First-principles data

compound; space group; system; method; remark; result
GaN (wurtzite), La content 16.7% of cation sites; -; (0001) film, +2% biaxial strain, one Ga40La8N48 SQS; DFT (PBEsol); not checked against measurements; electromechanical coupling factor kt² 4.1 %
monolayer MoS2 with F_S substitutions at a density of 8.6 nm⁻²; -; 1.40 nm² surface cell; rev-vdW-DF2//r2SCAN+rVV10; a rebuilt layer, which a real surface needn't reach; ΔE_vac vs. the unmodified surface (referenced to the potential deep in the slab) -0.23 eV
cluster of 6 ruthenium atoms on an octahedrally coordinated (1T) PtSe2 monolayer; -; most stable structure located, not reacted with the substrate; HSE06+D3(BJ)//r2SCAN+rVV10; "the same calculation in r2SCAN+rVV10 missed its lab check; rests on an intact structure that is metastable against reacting with the surface; the program warned about an electronic state"; "island binding energy per atom with respect to well-separated adatoms (> 0 if bound) 0.85 eV; binding energy per atom relative to free atoms (positive = bound) 3.57 eV; energy to split into supported clusters of 4 and 2 atoms 2.66 eV"
CoAl; Pm-3m, no. 221; bound Cl–vacancy pair, with the vacancy on the Al site,, Cl neighboring 8 Co and 1 Al, vacancy creation included, reference states: Cl2(g) for added Cl, elemental aluminum for removed Al; PBEsol on rescaled r2SCAN geometries; "not checked against measurements; run without spin, though r2SCAN would give the crystal moments"; "energy of solution ΔE_sol (ZPE not included) 4.53 eV; zero-point-corrected dissolution energy (zero-point term from r²SCAN) 4.56 eV"
amorphous In-Ga-Zn oxide (In:Ga:Zn = 4:2:3); -; "O atom (bonded to 4 In; 3.86 Å from the defect) at an O vacancy (charge +2; the missing O was bonded to 2 In and 1 Zn; nearest metals Zn at 2.0 Å, In at 2.4 Å, In at 2.6 Å, In at 3.1 Å and Zn at 3.1 Å)"; HSE06 on r2SCAN geometries; "such values missed their lab check; a learned potential made the glass"; ¹⁷O quadrupolar coupling constant C_Q -2.92 MHz
Rh(Ta) Σ11 (113)/[1-10] symmetric tilt grain boundary, fcc Rh host with Ta at the boundary; -; one segregated atom for every 0.84 nm² of boundary; RPBE; only its sign in r2SCAN was checked against measurements; change in Griffith work of interfacial separation per solute atom (Rice-Wang, negative if embrittling), solute at the energetically preferred site on either fracture surface -0.06 eV
non-crystalline In–Ga–Zn oxide with [In]:[Ga]:[Zn] = 3:1:2; -; "O atom (neighbours Ga at 1.86 Å (which has 5 O), Zn at 1.96 Å (4 O), In at 2.08 Å (6 O); 2.16 Å from the defect) at an O vacancy (charge +2; the missing O was bonded to 2 In and 1 Ga; nearest metals In at 2.2 Å, In at 2.5 Å, Ga at 3.0 Å, Ga at 3.1 Å and In at 3.3 Å)"; HSE06 on r2SCAN geometries; "such values missed their lab check; a learned potential made the glass; includes a lasting rearrangement of the glass"; "¹⁷O quadrupolar coupling constant C_Q 3.88 MHz; EFG asymmetry parameter η 0.43"
Co substituting for Hf in free-standing monolayer 1T-HfS2; -; -; HSE06 hybrid DFT; such values missed their lab check; "double acceptor level (−2/−1) above E_v 1.25 eV; double acceptor level (−2/−1) below E_c 0.94 eV; CTL (-1/-2) w.r.t. vacuum -5.81 eV"
gas-phase reaction AgCl(CNMe) → AgCl + CNMe; -; CNMe: methyl isocyanide; PBE0-D3(BJ); not checked against measurements; "enthalpy of bond dissociation at 298 K 163.4 kJ mol⁻¹; reaction entropy at 298 K and 1 bar 146 J/(mol K)"
perovskite SrTiO3 with 1 Y for Ti and 1 Nb for Ti in 4 formula units; -; lowest arrangement found, stress-free, space group P1, pseudocubic axes a ≤ b ≤ c; PBEsol on r2SCAN+rVV10 geometries; not checked against measurements; "mean Born effective charge Z*_aa of Y 4.66 e; average Born dynamical charge of Y along b 4.67 e; mean yttrium Born dynamical charge along c 4.83 e; mean Born effective charge Z*_aa of Nb 6.79 e; average Born dynamical charge of Nb along b 6.83 e; mean niobium Born dynamical charge along c 6.98 e"
BN; P63/mmc; cleavage on the (0001) plane, layered hexagonal structure, cut between atomic planes 3.26 Å apart, with B and N outermost on both sides; rev-vdW-DF2 on rescaled r2SCAN+rVV10 geometries; not checked against measurements; "Griffith work of fracture after relaxation in a 1×1 in-plane cell (both fracture surfaces together) 0.372 J/m2; rigid decohesion energy (sum over both surfaces, no relaxation) 0.373 J/m2; maximum cohesive stress σ_max for rigid separation, estimated at the r2SCAN+rVV10 peak position 2.15 GPa"
rhombohedral AlF3; -; Zn_{Al}; r2SCAN with HSE06 band edges + a polaron self-interaction correction; "such peaks were too low in GaN; this method missed its lab check on levels"; luminescence peak if a centre of charge 0 captures an electron radiatively 4.81 eV
HfZrO4; Pc, no. 7; V_{O}-F_{O} associate, polar orthorhombic phase, Hf and Zr in alternate (001) planes, charge 0, spin 1/2, on the O site with 2 Hf and 1 Zr at a mean 2.11 Å and the O site with 2 Hf and 2 Zr at a mean 2.19 Å, about C1 symmetry, nucleus: Zr with 6 O at 2.07 to 2.25 Å, with the most spin; DD-PBE0 on HSE06 geometries; "hardly checked against measurements for such a metal; the orbital term is left out, and may be large; the isotropic part lacks core polarization"; ⁹¹Zr dipolar hyperfine term T (A∥ = a_iso + 2T) -9.24 MHz
gas-phase reaction SnH3Br → SnH2 + HBr; -; -; r2SCAN-D4//PBE0-D3(BJ); "not checked against measurements; the saddle lies below the separated products"; one-step activation enthalpy at 298 K 169.1 kJ mol⁻¹
gas-phase ion-pair formation e⁻ + ZnH(vinyl) → ZnH⁺ + C2H3⁻ + e⁻; -; -; CCSD(T)//ωB97X-D3(BJ); not checked against measurements; 0 K thermochemical threshold energy 10.74 eV
monolayer MoSe2 on a polar monolayer of α-In2Se3-type Ga2Se3; -; 2×2 on √3×√3 cells, rotated by 30°, the polar layer strained to fit, the polar layer's dipole away from MoSe2, which lies on its sixfold side; rev-vdW-DF2 with spin-orbit coupling; not checked against measurements; "valence band maximum relative to the vacuum above (at K in the supercell's folded zone) -5.447 eV; projected weight of the highest-energy valence band state on layer 1 from the bottom 1 %; projected weight of the highest-energy valence band state on layer 2 from the bottom 99 %; conduction band minimum at the supercell Γ point relative to the vacuum level above -5.074 eV; fraction of the CBM state localized on layer 1 from the bottom 90 %; fraction of the CBM state localized on layer 2 from the bottom 10 %"
h-ScRuSi; -; at the r2SCAN equilibrium geometry; HSE06 + Boltzmann transport with a constant mean free path; not checked against measurements; "Δρ_⊥/ρ_0 (orbital, averaged over three axes, Bλ = 100 T·nm) 1.3 %; Δρ_⊥/ρ_0 (orbital, averaged over three axes, Bλ = 1000 T·nm) 49 %; orbital LMR at B × MFP = 100 T nm (mean of three axes) 0.97 %; orbital LMR at B × MFP = 1000 T nm (mean of three axes) 28 %"
vacant O site near the boundary between non-crystalline HfO2 and non-crystalline InGaZn4O7; -; a-HfO2 side, 1.0 Å from interface 1, local coordination 2 Hf + 1 Zn; HSE06 hybrid DFT; "one site in one model; one charge is only metastable; a charge may be bound only by the small cell; this method missed its lab check; includes rebonding"; "vertical transition level relative to the a-InGaZn4O7 valence band maximum, q = 0 → +1 1.50 eV; ionic relaxation energy in charge state +1 after a vertical transition from charge state 0 1.14 eV; offset ΔQ of the potential energy minima in the configuration coordinate diagram, +1/0 4.9 amu^½ Å"
aqueous conversion of [Cu(C2H2N3)(H2O)4]⁺ (square pyramidal, doublet, ligand bound by 1 ring N) to [Cu(C2H2N3)(H2O)5]⁺ (octahedral, doublet, ligand bound by 1 ring N); -; "balanced by liquid water; ligand, in any protonation state: 1,2,3-triazole"; ωB97M-V/SMD//B3LYP-D4 with 12 explicit outer waters and a learned potential's vibrations; "not checked against measurements; unsure by about 10 kJ/mol"; standard Gibbs free energy change at 25 °C 8.0 kJ mol⁻¹
clean InP(110); -; "etch step *InF + F2(g) → *InF-F + F (on 1 P) (F2 splitting its F-F bond; once the site has reacted with 1 F2), 1.47 nm² surface cell"; RPBE//r2SCAN+rVV10; "not checked against measurements; a barrierless path may exist; a higher saddle may lie on the way; a lower path may exist; the saddle covers only a later part of the step; the saddle covers only part of the step"; energy barrier for the back reaction 0.01 eV
SiO2 on Si0.75Ge0.25(001) strained to Si; -; "interstitial H (charge -1; 3.4 Å into the Si0.75Ge0.25 from the interface; nearest its centre are H at 0.0 Å, Si at 1.6 Å and Si at 2.4 Å) in a stack"; PBEsol on HSE06 geometries; "atoms' shifts narrowly missed their lab check; one small model of the interface; the alloy is an ordered stand-in"; "defect-induced initial-state Si 2p core-level shift for one atom 4.4 Å from the defect center -0.29 eV; defect-induced initial-state Ge 2p core-level shift for one atom 4.4 Å from the defect center -0.25 eV"
aqueous half-reaction [VO(OH)3] + H2O + e⁻ ⇌ [VO(OH)3(H2O)]⁻; -; -; ωB97M-V/C-PCM//B3LYP-D4 with no outer waters and a literature proton hydration energy; the same calculation in ωB97M-V/SMD missed its lab check; standard reduction potential on the SHE scale 0.04 V
α-Al2O3; R-3c; C on Al's site next to interstitial O, charge +2, spin 1/2, about C1 symmetry, nucleus: Al with 6 O at 1.79 to 2.10 Å, 1.93 Å from the atom with the most spin; r2SCAN on HSE06 geometries; -; "aluminum-27 nuclear quadrupole coupling eQV_zz/h 2.92 MHz; spin-up minus spin-down electron count in the atom's Voronoi cell -0.006 electrons"
TiSi2; Cmcm, no. 63; Co_{Ti}; RPBE + defect scattering theory; not checked against measurements; orientationally averaged specific residual resistivity (dilute limit) 128 μΩ cm per at.%